With DFT-r2SCAN, we obtain for migration of the fluorine interstitial in Ta4N5 [#87] (on the way F takes a site of N and pushes that atom out, at the highest saddle for diffusion along [001], F next to 2 Ta and 2 N) a lower local-mode energy ħω_⊥ of fluorine transverse to the path (frozen host) of 69 meV and a higher vibrational energy ħω of F perpendicular to the migration path (host atoms fixed) of 86 meV.
With DFT-r2SCAN, we obtain for migration of the fluorine interstitial in TiTaN2 [#141] (at the highest saddle for diffusion in three dimensions, F next to 1 Ti and 1 Ta and 2 N, host N displaced off the lattice sites) (remark: the real crystal is probably full of vacancies, unlike this ideal one) a lower local-mode energy ħω_⊥ of fluorine transverse to the path (frozen host) of 68 meV and a higher vibrational energy ħω of F perpendicular to the migration path (host atoms fixed) of 81 meV.